Compound & Space group & Functional & E$_{form}$ [eV/atom] \\
\hline
Cs$_2$Ti$_3$O$_6$ & P$\bar{1}$ & r2SCAN & -2.84 \\
Ni$_2$TiGe & P6$_3$/mmc & r2SCAN & -0.55 \\